ZnGa2SiAs4 [I-42m, #121] by r²SCAN + SOC -> intrinsic Seebeck coefficient at 600 K -507 μV/K, intrinsic Seebeck coefficient at 900 K -327 μV/K
BaP3 [C2/m, #12] by r²SCAN + SOC (remark: The undoped crystal's own electrons and holes change the coefficient by 10 μV/K or more up to 10¹⁸ per cm³ at 600 K and up to 10¹⁹ at 900 K, and the second set's often at heavier doping and lower temperature too. Those values, of which some even have their sign reversed, hang on the gap, and on giving electrons and holes the same relaxation time. r2SCAN usually makes a gap too narrow. HSE06 gives these bands a gap of 1.16 eV) -> intrinsic Seebeck coefficient at 600 K -310 μV/K, intrinsic Seebeck coefficient at 900 K -256 μV/K
MgHg2Se3 [Imm2, #44] by r²SCAN + SOC (remark: The undoped crystal's own electrons and holes change the coefficient by 10 μV/K or more up to 10¹⁸ per cm³ at 600 K and up to 10¹⁹ at 900 K, and the second set's often at heavier doping and lower temperature too. Those values, of which some even have their sign reversed, hang on the gap, and on giving electrons and holes the same relaxation time. r2SCAN usually makes a gap too narrow. HSE06 gives these bands a gap of 0.88 eV) -> Seebeck tensor component S_cc at 300 K without doping -651 μV/K, Seebeck tensor component S_cc at 600 K without doping -319 μV/K, Seebeck tensor component S_cc at 900 K without doping -210 μV/K
ErAlGe [Cmcm, #63] by r²SCAN + SOC (remark: The undoped crystal's own electrons and holes change the coefficient by 10 μV/K or more up to 10²¹ per cm³ at 300 K, up to 10²¹ at 600 K and up to 10²¹ at 900 K, and the second set's often at heavier doping and lower temperature too. Those values hang on the overlap, and on giving electrons and holes the same relaxation time. r2SCAN can close a real gap) -> intrinsic Seebeck coefficient at 300 K 7 μV/K, intrinsic Seebeck coefficient at 600 K 11 μV/K, intrinsic Seebeck coefficient at 900 K 14 μV/K
V2WO8 [Cm, #8] by r²SCAN + SOC -> Seebeck coefficient α (undoped, direction of maximum σ, T = 900 K) -770 μV/K, Seebeck coeff. (intrinsic, 2nd most conductive direction, 900 K) 1002 μV/K, thermoelectric power of the undoped crystal along its least conducting principal axis at 900 K -429 μV/K
ZnGaAlTe2Se2 [P1, #1] by r²SCAN + SOC -> intrinsic Seebeck coefficient at 900 K -150 μV/K
Ag4HgGe2S7 [Cc, #9] by r²SCAN + SOC (remark: The undoped crystal's own electrons and holes change the coefficient by 10 μV/K or more up to 10¹⁹ per cm³ at 900 K, and the second set's often at heavier doping and lower temperature too. Those values, of which some even have their sign reversed, hang on the gap, and on giving electrons and holes the same relaxation time. r2SCAN usually makes a gap too narrow. HSE06 gives these bands a gap of 1.62 eV) -> intrinsic Seebeck coefficient at 600 K -663 μV/K, intrinsic Seebeck coefficient at 900 K -471 μV/K
HfNi3 [R-3m, #166] by HSE06 + SOC -> Seebeck coefficient S_a of the undoped material at 300 K 2 μV/K, Seebeck coefficient S_a of the undoped material at 600 K 9 μV/K, Seebeck coefficient S_a of the undoped material at 900 K 20 μV/K, Seebeck tensor component S_cc at 300 K without doping -23 μV/K, Seebeck tensor component S_cc at 600 K without doping -27 μV/K, Seebeck tensor component S_cc at 900 K without doping -17 μV/K